r2SCAN+U gives ThScMnO5 (P-1) a ρ_calc of 6.88 g/cc and a signed distance to the hull of all other phases (positive above) of 87 meV atom⁻¹.